transition-state theory with Eckart tunneling on ωB97M-V//ωB97X-D3(BJ) predicts that the gas-phase reaction Si(OCH3)3(CH2CH2CH3) + SiH3OH → Si(OCH3)2(OSiH3)(CH2CH2CH3) + CH3OH (second reactant: a molecular model of a lone silanol, in its smallest model; surface modeled: silica) (remark: not checked against measurements) has a base-10 logarithm of the limiting high-pressure rate constant k∞ in cm³ molecule⁻¹ s⁻¹ at 100 °C of -26.7, a base-10 logarithm of the limiting high-pressure rate constant k∞ in cm³ molecule⁻¹ s⁻¹ at 200 °C of -24.5, a base-10 logarithm of the limiting high-pressure rate constant k∞ in cm³ molecule⁻¹ s⁻¹ at 300 °C of -23.0 and a base-10 logarithm of the limiting high-pressure rate constant k∞ in cm³ molecule⁻¹ s⁻¹ at 400 °C of -21.9.
r2SCAN+rVV10 gives a surface O atom (bonded to H and 2 Hf; 0.1 Å above the adsorbate-free surface's top heavy atom) beside reacted HCl (split into Cl (on Hf) and H (on O)) on HfO2(-111) (monoclinic, clean surface) (areal coverage of 0.76 per square nanometer) (remark: other products may be lower) an oxygen–hydrogen bond length of 0.96 angstrom, a minimum O–Hf bond length of 2.15 angstrom and a longest O–Hf bond length of 2.17 angstrom.
HISS predicts that interstitial O in amorphous Ga-Zn oxide (Ga:Zn = 5:1) (at a site where it rests at charge 0 as a peroxide ion, with O bonded to Ga at 1.87 Å, and O bonded to Ga at 1.87 Å, Ga at 2.11 Å) (remark: a learned potential made the glass; not checked against measurements, and a related check on crystals missed; a single hole may be bound too weakly; one site in one model; includes a lasting rearrangement of the glass) has an effective two-electron correlation energy (U_eff) of -1.02 eV.
rev-vdW-DF2 gives Sb(SiMe3)3 adsorbed on bare Cu(111) (coverage 0.67 per nm², intact) (remark: the same calculation in r2SCAN+rVV10 missed its lab check) an adsorption energy (negative if bound) of -1.73 eV.
PBEsol ΔSCF on r2SCAN+rVV10 geometries gives a surface Zn atom (bonded to 3 O, and to N of the adsorbate; 1.5 Å below the adsorbate-free surface's top heavy atom) beside intact adsorbed SiMe3(NMe2) on pristine surface of amorphous InGaZnO4 (areal coverage of 0.86 per square nanometer) (remark: its lab check passed, but had no case like this; one small patch, and a learned potential made the glass; its calibration, in a metal, may not carry over) a binding energy Eb of the zinc 2p3/2 level with respect to the vacuum level of the surface without adsorbates (calibrated to one measured line) of 1027.19 eV.
ωB97M-V//ωB97X-D3(BJ) predicts that removal of one neutral iodine atom from SiHClI⁺ in vacuum to leave SiHCl⁺ (remark: not checked against measurements) has a dissociation energy at 0 K of 3.35 eV.
r2SCAN on HSE06 geometries predicts that the point defect C_i in monoclinic O2Zr (charge +1, spin 1/2, about C1 symmetry, nucleus: O with 1 C at 1.40 Å and 3 Zr at 2.18 to 2.35 Å, 1.4 Å from the atom with the most spin) (remark: this charge is never the stable one) has an e²qQ/h for ¹⁷O of -6.66 MHz and a net spin within the atom's Voronoi cell of 0.085 electrons.
r2SCAN+rVV10 predicts that the etch step *Pt + *OH + HF(g) → *Pt-F + H2O(g) (HF turning OH into H2O; once the site has reacted with 1 HF) on Pt(111), with a quarter layer of O in fcc hollows (2×2) (1.07 nm² cell) (remark: not checked against measurements; a lower path may exist; its electronic state is in doubt) has a reaction barrier with respect to the adsorbed reactant of 0.09 eV, a saddle-point energy relative to the separated reactants of -0.42 eV, a reverse activation barrier relative to the adsorbed products of 0.55 eV and an overall activation energy with desorption included, taken as the largest climb from any state to a later one of 1.47 eV.
r2SCAN with HSE06 band edges gives the point defect P_i in monoclinic B4C [Cm, #8] (remark: a lower state may be missing) an E_ZPL (hole capture, initial charge -1) of 2.08 eV, a reorganisation energy λ for hole capture by a centre of charge -1 of 0.19 eV, a mean phonon energy of the q → q + 1 hole-capture transition with q = -1 of 104 meV, a Huang–Rhys factor (lower bound) for hole capture in the -1 charge state of 1.9, a classical activation barrier to radiationless hole capture at a centre of charge -1 of 4.60 eV and a full width at half maximum of the emission band at room temperature for hole capture at charge -1 of 0.34 eV.
LAK on r2SCAN geometries predicts that an O atom (bonded to 4 In; 2.40 Å from the defect) at an O vacancy holding two H (charge 0; as two H on metals; the missing O was bonded to 4 In; nearest metals In at 2.1 Å, In at 2.2 Å, In at 2.7 Å, In at 3.0 Å and In at 3.5 Å) in a-InZnO (In:Zn = 2:1) (remark: such values missed their lab check; a learned potential made the glass; the structure isn't a minimum in HSE06) has a ¹⁷O quadrupolar coupling constant C_Q of -1.73 MHz.
ωB97M-V//r2SCAN+rVV10 with a CCSD(T) cluster correction predicts that the reaction Si2H6(g) + H* → SiH3* + SiH4(g) (exchange with a surface group; the molecule's Si atom gives one of its own H atoms to the leaving group, and takes the surface's) at a surface Ge atom next to Si on H-passivated Si(001)-(2×1) (2.36 nm² surface cell) (remark: not checked against measurements) has an adsorption energy before reaction (negative if bound) of -0.49 eV, an E_rxn (separated products vs. separated reactants) of -0.48 eV, a reaction energy ΔE, separated reactants → adsorbed products (before desorption) of -0.69 eV and an E_des (product) of 0.21 eV.
r2SCAN on HSE06 geometries gives the Ge_Si-V_C associate in 4H-CSi [P63mc, #186] (4H polytype, charge -1, spin 1/2, on the hexagonal site of C and the hexagonal site of Si, about C1 symmetry, nucleus: Si with 3 C at 1.88 to 1.91 Å, with the most spin) (remark: the isotropic part lacks core polarization) an isotropic part of the ²⁹Si hyperfine tensor of -468 MHz and a ²⁹Si dipolar hyperfine coupling T (A∥ = a_iso + 2T) of -45.2 MHz.
r2SCAN+rVV10 predicts that the reaction Zr-O + H2O → Zr-OH + H-O of one molecule with one Zr-O bond in amorphous Zr2Al2O7 (at one 2.18 Å bond picked for a low transition state, with the attacked Zr bonded to 6 O, and the leaving O to 3 Zr at angles of 104° and 133° to the bond, with the molecule beside it, before it reacts) (remark: a learned potential made the glass; other bonds change too) has an atoms-in-molecules (AIM) charge on the Zr undergoing attack of 2.66 e, a net Bader charge on the departing O of -1.34 e, a Bader effective charge of the O atom originating from the molecule of -1.43 e and a Bader charge on the transferred H atom of 0.65 e.
GGA-PBEsol gives the β-Ga2O3 (112) twin boundary (remark: from thin grains and few k-points, so it can be tenths of an eV off; the two grains' band edges are offset, which narrows the gap) a highest filled level measured from the bulk valence band maximum of 0.25 eV and a lowest unoccupied state energy referenced to the bulk conduction-band minimum of -0.11 eV.
PBE0-D3(BJ)//ωB97X-D3(BJ) predicts that gaseous Si(O)H (name: hydridooxosilicon) (remark: not checked against measurements) has a vertical ionization energy of 9.91 eV, an adiabatic ionization potential with rearrangement of the cation of 6.38 eV, an EA_v of 1.64 eV, an adiabatic electron affinity of 1.89 eV and a VDE (anion) of 2.00 eV.
transition-state theory on rev-vdW-DF2//r2SCAN+rVV10 predicts that (cyclopentadienyl)tris(dimethylamido)hafnium adsorbed on a full inhibitor layer of bis(dimethylamino)dimethylsilane (bound by SiMe2(NMe2)2 → SiC6H17N2* + ½ H2; 1.9 per nm²), less one molecule per cell, on Ru(0001) (clean surface) (1.57 nm² supercell) (remark: not checked against measurements; with estimated vibrations) has a kB T² d ln k_des/dT for molecular desorption at 250 °C of 1.58 eV, a log10 of the molecular desorption rate constant in s⁻¹ at 150 °C of 5.0, a log10 of the molecular desorption rate constant in s⁻¹ at 250 °C of 8.6 and a log10 of the molecular desorption rate constant in s⁻¹ at 350 °C of 11.0.